DFT results

PtRhFeV in #47 by OFR2 (remark: doubtful) → N(E) within ~0.2 eV of EF 0.501 states/eV per atom, average band velocity magnitude at EF 3.856 10⁵ m/s, electron spin polarization in an energy window around EF -63.16 %, largest atomic spin magnetic moment 2.657 Bohr magnetons
Pt3S2Se2Te2 in #156, +3% uniaxial strain along [11-20], other dimensions held by r2SCAN+rVV10 → average nearest-neighbour interatomic distance 2.528 Å, distance from tellurium to the closest atom in its first coordination shell 2.614 Å, maximum distance from Te to its first-shell neighbors 2.645 Å
Sc3IrZn2 in I4/mmm, I4/mmm order with 56% unlike pairs by DFT (PBEsol) → N(E) within ~0.4 eV of EF 0.598 states/eV per atom, energy relative to the P4/mmm ordering -17.47 meV atom⁻¹
WNb6TaC4 in #156 by PBEsol+DMFT → largest screened d-shell local moment in the paramagnetic phase 0.053 Bohr magnetons, largest instantaneous d-shell moment m_inst 1.686 Bohr magnetons, mass enhancement factor 1.061
GaAuSc in #189 by TM (remark: doubtful: it includes the strain energy of another functional's geometry) → formation energy from the elements -0.73 eV/atom
ordered In0.75Ga0.25Lu in #123 by DFT (PBEsol) → N(E) within ~0.2 eV of EF 0.707 states/eV per atom
CH3N3O2Se in #2, at 8 GPa by r2SCAN+D3(BJ) → maximum distance from N to its first-shell neighbors 1.227 Å, relative volume change -20.88 %
Ba2ZnCd in Imm2 by PET-OMat-S (machine-learned potential) → lowest q = 0 optical phonon frequency ν_opt (minus sign if imaginary) 23.69 cm⁻¹